First-principles data

With r2SCAN, we obtain for MoPt2 [I4/mmm] a N(E) within ~0.4 eV of EF of 0.680 states/eV per atom, a Hill-averaged shear modulus GH of 118.3 GPa, a modulus of elasticity (Hill average) of 309.9 GPa, a C11 of 494.6 GPa, a C12 of 117.2 GPa and a C13 of 198.8 GPa.
Calculations on tetragonal calcium disilicide with r2SCAN yield a N(E) within ~0.4 eV of EF of 0.258 states/eV per atom.
With SOGGA, we obtain for Mg2La3Sn [Cmmm] a N(E) within ~0.4 eV of EF of 0.924 states/eV per atom.
Calculations on WPtRhCo [Pma2] (periodic 2/2 multilayer) with optPBE-vdW yield a N(E) within ~0.4 eV of EF of 0.828 states/eV per atom, a spin polarization P close to the Fermi level of -9.95 % and a maximum site-projected spin moment of 0.869 μ_B.
With AM05, we obtain for TaMoV2C2 [Pm] a N(E) within ~0.4 eV of EF of 0.552 states/eV per atom.
Calculations on LaCo [P63/mmc] with WC yield a N(E) within ~0.4 eV of EF of 0.806 states/eV per atom, a spin polarization P close to the Fermi level of -2.95 % and a maximum site-projected spin moment of 0.698 μ_B.
Calculations on ZrCuGa [P6_3/mmc] with r²SCAN+SOC yield a N(E) within ~0.4 eV of EF of 0.657 states/eV per atom.
Calculations on CrFeCoRu [Pmm2] (periodic 2/2 multilayer) with PBEsol (remark: doubtful) yield a N(E) within ~0.4 eV of EF of 1.191 states/eV per atom, a spin polarization P close to the Fermi level of 9.26 % and a maximum site-projected spin moment of 1.747 μ_B.
Calculations on Nb2Al3Pt3 [Pmmn] (periodic 2/2 multilayer) with PBEsol yield a N(E) within ~0.4 eV of EF of 0.654 states/eV per atom.
With HISS, we obtain for MnCu4ZnGa2 [P4/mmm] a N(E) within ~0.4 eV of EF of 0.198 states/eV per atom, a spin polarization P close to the Fermi level of -5.47 % and a maximum site-projected spin moment of 4.265 μ_B.
Calculations on Au4CuIn [Cmmm] with HSE12s yield a N(E) within ~0.4 eV of EF of 0.235 states/eV per atom.
With r2SCAN, we obtain for CdHgS2 [P4/nmm] (periodic 4/4 multilayer) a N(E) within ~0.4 eV of EF of 0.293 states/eV per atom.
Calculations on WNbSe2S2 [P3m1] (4 + 4 superlattice) with rev-vdW-DF2 yield a N(E) within ~0.4 eV of EF of 0.432 states/eV per atom.
Calculations on Ta2Nb5V5 [P2/m] (periodic 1/1 multilayer) with revTPSS yield a N(E) within ~0.4 eV of EF of 1.503 states/eV per atom.
With HSE12s, we obtain for YCo2Si [Cmcm] a N(E) within ~0.4 eV of EF of 0.366 states/eV per atom.
With HSE12s, we obtain for La2Lu2SiGeO [I4mm] (periodic 1/1 multilayer) a N(E) within ~0.4 eV of EF of 0.621 states/eV per atom.
Calculations on Mo4Fe [I4/m] with r2SCAN yield a N(E) within ~0.4 eV of EF of 0.688 states/eV per atom, a spin polarization P close to the Fermi level of 18.73 % and a maximum site-projected spin moment of 2.666 μ_B.
Calculations on La2AgAuIn6 [P4mm] (periodic 1/1 multilayer) with HSE06 (remark: doubtful: differences from other cells or methods may come from unequal k-meshes, smearings or other settings) yield a N(E) within ~0.4 eV of EF of 0.267 states/eV per atom.
Calculations on ZrPdGa [P63/mmc] with PBEsol yield a N(E) within ~0.4 eV of EF of 0.537 states/eV per atom, a Hill-averaged shear modulus GH of 55.47 GPa, a modulus of elasticity (Hill average) of 147.6 GPa, a C11 of 272.0 GPa, a C12 of 111.5 GPa and a C13 of 102.0 GPa.
With LDA, we obtain for TaTi [P4/nmm] (periodic 2/2 multilayer) a N(E) within ~0.4 eV of EF of 1.626 states/eV per atom.
With LAK, we obtain for ZrSeTe [P-3m1] a N(E) within ~0.4 eV of EF of 0.168 states/eV per atom.
Calculations on PdPtNi2Ge2 [P4mm] (periodic 1/1 multilayer) with PBEsol yield a N(E) within ~0.4 eV of EF of 0.239 states/eV per atom.
Calculations on B19 WIr [Pmma] with WC yield a N(E) within ~0.4 eV of EF of 0.637 states/eV per atom.
With HSE06, we obtain for Hf4ZnSn [P4/nmm] (periodic 2/2 multilayer) a N(E) within ~0.4 eV of EF of 0.467 states/eV per atom.
Calculations on rocksalt cadmium telluride [Fm-3m] with MS2 yield a N(E) within ~0.4 eV of EF of 0.436 states/eV per atom.
Experimentally, CoPd3 (phase not stated) has an ordered moment of 2 μB (for Co, neutron diffraction). With AM05, we obtain for CoPd3 [P6_3/mmc] a N(E) within ~0.4 eV of EF of 1.409 states/eV per atom, a spin polarization P close to the Fermi level of -62.40 % and a maximum site-projected spin moment of 2.075 μ_B.
Calculations on Ni2GaSnAl [P2/c] (periodic 2/2 multilayer) with vdW-DF2 yield a N(E) within ~0.4 eV of EF of 0.271 states/eV per atom.
Calculations on LaNiSnN [P4/nmm] with LDA yield a N(E) within ~0.4 eV of EF of 0.425 states/eV per atom.
Calculations on Mo4Co2CuNi [Pmm2] (periodic 2/2 multilayer) with HSE06 yield a N(E) within ~0.4 eV of EF of 0.571 states/eV per atom.
Calculations on YZrNi2Al [Imm2] with r2SCAN yield a N(E) within ~0.4 eV of EF of 0.859 states/eV per atom.
Calculations on TiCo2AsP [P3m1] (periodic 1/1 multilayer) with AM05 (remark: doubtful: the average over energy may be far from the value at the Fermi level itself, and can even change the other way) yield a N(E) within ~0.4 eV of EF of 0.813 states/eV per atom.
With HSE06, we obtain for MoRuSi [Pnma] a N(E) within ~0.4 eV of EF of 0.391 states/eV per atom.